Calculated properties

Task: estimate the PET-OMat-S (machine-learned potential) result for BaYMn2O5 in P4/mmm ([001] axis strained uniaxially by -1.2%) (remark: not the ground state).
Answer: strain energy 0.778 meV/atom and σ_uniaxial (tensile > 0) -1.618 GPa

Task: estimate the DFT-LDA result for Sc2PCl in Fmmm (under an applied pressure of 6 GPa).
Answer: N(E) within ~0.2 eV of E_F 0.551 states/eV per atom

Task: estimate the vdW-DF2 result for Si2GeO6 in C2.
Answer: formation energy per atom -2.33 eV/atom

Task: estimate the mBJ result for LaBiGa2O6 in P4/mmm (remark: doubtful).
Answer: effective mass of electrons 0.80 mₑ